Calculated properties

When Mo substituting for Nb in rock-salt NbC (Fm-3m) (1 in 16) is calculated with rev-vdW-DF2 (remark: doubtful: it includes the strain energy of another functional's geometry), the substitution energy is 1.3 eV.
When the Re(Os) defect in SrCaOsH6 (F-43m, no. 216) (substitution level 1/4) is calculated with MACE-MPA-0 (machine-learned potential), the substitution energy is 1.5 eV.
When the Sb(As) defect (site 1 of 2) in ordered Ba0.5Sr0.5Pd2As2 (C2/m, no. 12) (substitution level 1/12) is calculated with r2SCAN (remark: doubtful: it includes the strain energy of another functional's geometry), the substitution energy is 0.1 eV.
We ran rev-vdW-DF2 on a vanadium-on-hafnium substitution in WHfSTe3 (P3m1, no. 156) (substitution level 1/4) and found that its substitution energy is 1.5 eV.
We ran PBEsol on P substituting for O in Zn2HfO4 (I41/amd) (1 in 16) and found that its substitution energy is 5.5 eV.
We ran r2SCAN on the Se(As) defect (next to 3 Al and 1 Ga) in Ga2AlAs2Sb (P3m1, no. 156) (substitution level 1/8) (remark: doubtful) and found that its substitution energy is 0.5 eV.
We ran r2SCAN on Mg substituting for In in InGaTe2 (R-3m) (1 in 7) and found that its substitution energy is -1.0 eV.
We ran PBEsol on the Ga(Zn) defect in ordered Mg0.25Cd0.5Zn0.25S (P3m1, no. 156) (substitution level 1/4) and found that its substitution energy is 1.1 eV.